Mo3Si (Pm-3n), P trapped at a vacancy of Mo, P next to 6 Mo and 3 Si, including the vacancy's formation, P taken from PH3 with release of H2, removed Mo referred to the pure element by PBEsol on rescaled r2SCAN geometries (remark: not checked against measurements) => solution energy without ZPE correction 1.03 eV, dissolution energy with r2SCAN zero-point correction 0.85 eV
OsAl (Pm-3m), Sb on Os's site by optB86b-vdW on r2SCAN geometries (remark: not checked against measurements) => heat of solution of antimony (references: bulk Sb and bulk Os) 1.76 eV
amorphous phase of GeSe₂, one H2O molecule, most stable site in a single supercell, center 3.08 Å from the nearest unperturbed host atom, shortest guest–host distance d(H–Se) = 2.54 Å by PBE0-D3(BJ) on r2SCAN+rVV10 geometries (remark: not checked against measurements; a learned potential made the glass) => insertion energy (from the gas phase, negative when bound) -0.51 eV
Mo₃Al (Pm3̄n), Sn on the Mo site by r²SCAN (remark: not checked against measurements) => heat of solution of tin (references: bulk Sn and bulk Mo) 2.18 eV
titanium monosilicide (Pnma), Cd at an interstitial site by PBEsol on r2SCAN geometries (remark: not checked against measurements; it pushes an atom of Si off its site) => solution energy of Cd relative to bulk Cd 5.59 eV
tantalum diboride (P6/mmm), Ga on the B site by RPBE on r2SCAN geometries (remark: not checked against measurements) => heat of solution of gallium (references: bulk Ga and bulk B) 3.95 eV
excess Pd atom in non-crystalline Ti₃₅Al₁₅N₅₀, largest interstitial voids as initial sites, relaxed, arithmetic mean over sites by r²SCAN (remark: not checked against measurements; a learned potential made the glass; the glass settled further at some sites) => solution energy referenced to bulk Pd 0.80 eV
rhodium monosilicide (Pnma), Sc on the Si site, rich limits from the elemental reference phases or the onset of spontaneous vacancy formation, neglecting secondary compound phases by r²SCAN (remark: not checked against measurements) => Sc impurity formation energy in the Rh-rich limit, referenced to bulk Sc -0.84 eV, Sc impurity formation energy in the Si-rich limit, referenced to bulk Sc 0.86 eV
amorphous phase of LaAlO₃, one Ne atom, most stable site in a single supercell, center 2.5 Å from the nearest unperturbed host atom, shortest guest–host distance d(Ne–O) = 2.64 Å by PBE0-D3(BJ) on r2SCAN+rVV10 geometries (remark: not checked against measurements; a learned potential made the glass; a structure isn't fully relaxed; a lower site may be missing) => insertion energy (from the gas phase, negative when bound) 0.49 eV
Ta2N (P-31m), Zr on Ta's site, rich limits set by the pure elements or spontaneous vacancies, ignoring other compounds by PBEsol on r2SCAN geometries (remark: not checked against measurements) => Zr impurity formation energy in the Ta-rich limit, referenced to bulk Zr -0.59 eV, Zr impurity formation energy in the N-rich limit, referenced to bulk Zr -2.18 eV
NbAl3 (I4/mmm), In on Al's site, the lowest of the inequivalent sites, rich limits set by the pure elements or spontaneous vacancies, ignoring other compounds by r²SCAN (remark: not checked against measurements) => In impurity formation energy in the Nb-rich limit, referenced to bulk In 0.31 eV, In impurity formation energy in the Al-rich limit, referenced to bulk In 0.95 eV
titanium monocarbide (Fm3̄m), Cr on the Ti site, rich limits from the elemental reference phases or the onset of spontaneous vacancy formation, neglecting secondary compound phases by r²SCAN (remark: not checked against measurements) => Cr impurity formation energy in the Ti-rich limit, referenced to bulk Cr 1.17 eV, Cr impurity formation energy in the C-rich limit, referenced to bulk Cr 0.37 eV
tantalum mononitride (P6̄2m), Re at an interstitial site by RPBE on r2SCAN geometries (remark: not checked against measurements; may not be converged with the cell's size) => solution energy of Re relative to bulk Re 8.85 eV
vanadium mononitride (P6̄m2), Mg at an interstitial site by r²SCAN (remark: not checked against measurements; a structure wasn't relaxed in its final electronic state) => solution energy of Mg relative to bulk Mg 10.26 eV
niobium mononitride (P6̄m2), Ga on the N site, rich limits from the elemental reference phases or the onset of spontaneous vacancy formation, neglecting secondary compound phases by PBEsol on r2SCAN geometries (remark: not checked against measurements) => Ga impurity formation energy in the Nb-rich limit, referenced to bulk Ga 5.02 eV, Ga impurity formation energy in the N-rich limit, referenced to bulk Ga 7.68 eV
TiTaN₂ (I4₁/amd), Nb at an interstitial site, ordered phase of the alloy by RPBE on r2SCAN geometries (remark: not checked against measurements; it pushes an atom of Ti off its site) => solution energy of Nb relative to bulk Nb 7.92 eV
ScAl (Pm3̄m), Ca on the Al site by PBEsol on r2SCAN geometries (remark: not checked against measurements) => heat of solution of calcium (references: bulk Ca and bulk Al) 2.15 eV
titanium disilicide (Cmcm), Rh on the Si site, lowest of the nonequivalent sites, elemental-reference or zero-vacancy-energy bounds for the rich limits, equilibrium with other compounds disregarded by optB86b-vdW on r2SCAN geometries (remark: not checked against measurements) => Rh impurity formation energy in the Ti-rich limit, referenced to bulk Rh -1.54 eV, Rh impurity formation energy in the Si-rich limit, referenced to bulk Rh -0.69 eV
silicon-rich hydrogenated amorphous silicon nitride (SiN:H) with 13% H (modelled as Si52N56H16), one HF molecule, at one cell's lowest site, centred 2.29 Å from the nearest atom of the undisturbed glass, closest contact H to N 1.62 Å by PBE0-D3(BJ) on r2SCAN+rVV10 geometries (remark: not checked against measurements; the glass is a bond-switching model; for the intact gas, which may also react with the glass) => insertion energy (from the gas phase, negative when bound) -0.69 eV
excess Mn atom in non-crystalline Si₃N₄, net charge +2, Fermi energy at midgap, cell average over ground-state sites by HSE06 on r2SCAN geometries (remark: not checked against measurements; a learned potential made the glass; the guest binds to a flaw of the glass in some cells; the glass settled further in some cells) => solution energy relative to a free manganese atom -2.47 eV
HfB2 (P6/mmm), Bi on Hf's site, rich limits set by the pure elements or spontaneous vacancies, ignoring other compounds by PBEsol on r2SCAN geometries (remark: not checked against measurements; may not be converged with the cell's size) => Bi impurity formation energy in the Hf-rich limit, referenced to bulk Bi 8.73 eV, Bi impurity formation energy in the B-rich limit, referenced to bulk Bi 5.50 eV
interstitial Ag in a-SiCN:H with 39 at.% H, net charge -1, Fermi energy at midgap, cell average over ground-state sites by r²SCAN (remark: not checked against measurements; the glass is a bond-switching model) => solution energy referenced to bulk Ag 1.86 eV, solution energy relative to a free silver atom -1.02 eV
Ru₂Al₃ (I4/mmm), Sc on the Ru site, rich limits from the elemental reference phases or the onset of spontaneous vacancy formation, neglecting secondary compound phases by RPBE on r2SCAN geometries (remark: not checked against measurements) => Sc impurity formation energy in the Ru-rich limit, referenced to bulk Sc 1.30 eV, Sc impurity formation energy in the Al-rich limit, referenced to bulk Sc -0.38 eV
ruthenium monoaluminide (Pm3̄m), bromine trapped by the ruthenium vacancy, Br coordinated by 8 Al and 6 Ru, vacancy formation energy included, Br from HBr releasing H₂, removed Ru referenced to elemental Ru by r²SCAN (remark: not checked against measurements) => solution energy without ZPE correction 4.09 eV, ZPE-corrected solution energy 4.08 eV